Calculated properties

[r2SCAN] a-InGaZnO4 (low density, 5.24 g/cc), In atom (bonded to 6 O at 2.10 to 2.38 Å), defect-free, melt-quenched sample 5 (remark: such values missed their lab check, which had only other elements; a learned potential made the glass; the sign means little, as η is near 1): quadrupole coupling C_Q of ¹¹⁵In = -188 MHz, field-gradient asymmetry η = 0.93